Within LDA, Mg6TiO8 (Fm-3m) (+2% uniaxial strain along [001]) is found to have a hole mass (harmonic mean over directions) of 1.800 m_e, an energy relative to the unstrained cell of 2.459 meV/atom and a uniaxial stress, positive in tension of 4.207 GPa.
Within AM05, LiAgIn2Se4 (I-4) is found to have a hole mass (harmonic mean over directions) of 0.415 m_e.
Within rev-vdW-DF2, HfPt2SSe5 (Cm) is found to have a hole mass (harmonic mean over directions) of 0.626 m_e.
Within PBEsol, Li2CdSiS3Te (Cm) is found to have a hole mass (harmonic mean over directions) of 0.915 m_e.